First-principles data

r²SCAN+D3(BJ) run on SiCl2F3I in Cmce, #64, at p = 0.5 GPa finished: lattice constant a = 6.385 Å, lattice constant b = 8.220 Å, lattice constant c = 23.11 Å, density = 3.099 g/cm³, mean distance to the nearest neighbour = 1.958 Å
PET-OMat-S (machine-learned potential) run on Bi2YInO6 in Pc, #7, -1.2% equibiaxial strain in (001) finished: energy relative to the unstrained cell = 2.376 meV/atom, mean in-plane stress, positive in tension = -2.074 GPa
PBE+U run on Ag2FeV3O10 in Pm finished: net moment = 0.31 μB/atom
r²SCAN run on Nb2C in P-3m1, #164, +1.2% shear, axes [1-100] and [11-20] finished: mean distance to the nearest neighbour = 2.189 Å, shortest distance from Nb to its first shell of neighbours = 2.189 Å, longest distance from Nb to its first shell of neighbours = 2.206 Å